formula	space group	case	theory	remark	result
CaAlO(BO3)	Cccm	no spin	DFT (r2SCAN)	-	density 2.59 g/cm^3; atomisation energy per atom 6.46 eV per atom
Ca2Al2Sn2O9	Pbcn	-	DFT (r2SCAN)	-	shear elastic modulus 67 GPa; E-modulus 173 GPa
Be2BaP2	I4/mmm, No. 139	-	r2SCAN+rVV10	-	atomic volume 18 Å^3/atom
Ta5Mo4Fe	P4/mmm	-	DFT (r2SCAN)	the magnetic order is undecided	net spin moment 0.0 Bohr magnetons per atom
VTi2Ge2	P4/mbm, No. 127	-	DFT (r2SCAN)	-	computed band gap E_g 0.0 eV
NbV3O8	Cm	-	Boltzmann equation in r2SCAN+U	without scattering by spins	lattice thermal conductivity anisotropy κ_max/κ_min at room temperature (r2SCAN+U, BTE) 1.65; smallest principal value of the lattice thermal conductivity tensor at room temperature from the Boltzmann transport equation with r²SCAN+U 5.22 W/(m·K); directionally averaged κ_L at room temperature (BTE, r2SCAN+U) 6.48 W/(m·K)
Ag2MgGeO4	Pc	temperature: 300	DFT (r2SCAN)	-	lattice thermal conductivity along the most conductive direction at room temperature (BTE, r2SCAN) 0.88 W/(m·K); direction-averaged phonon thermal conductivity of the isotopically pure crystal at room temperature from the Boltzmann transport equation with r2SCAN 0.78 W/(m·K); relative weight of four-phonon processes in the scattering of heat-conducting phonons at room temperature (r2SCAN Boltzmann transport) 30.0 %; phonon MFP at 50% of cumulative κ_L at room temperature from the Boltzmann transport equation with r2SCAN 1.3 nm; κ_L along a at room temperature (BTE, r2SCAN) 0.86 W/(m·K); κ_lat,b (300 K, BTE, r2SCAN) 0.65 W/(m·K)
CrBa3S5	P63/mcm, No. 193	-	r2SCAN, for the best-conducting or the mean polarisation	-	photon energy at which the interband ε_2 reaches 1 for the best-conducting or the mean polarization 1.12 eV; lowest plasmon energy ħω_p (highest-conductivity or averaged polarization) 1.68 eV